[r2SCAN] Ti2Co3NiSiGe3 [P1], +2% uniaxial strain along [100]: DOS within ~0.2 eV of E_F = 0.724 states/eV per atom, strain energy = 3.555 meV per atom, uniaxial stress σ (positive in tension) = 3.975 GPa
[HSE06] Mg₄MnSe₄Te [I4̄]: Voigt–Reuss–Hill shear modulus = 16.10 GPa, Young's modulus E in the Hill approximation = 43.31 GPa, C11 = 64.26 GPa, C12 = 35.40 GPa, C13 = 40.41 GPa, C33 = 58.95 GPa